Simulation summary

According to HISS, AgYS2 (11-20) (P3m1) (slab thickness = 8.0 Å) has a computed direct band gap of 3.836 eV.

According to HSE06, TaCsSBr4 (100) (C2) (slab thickness = 5.6 Å) has a computed direct band gap of 3.291 eV.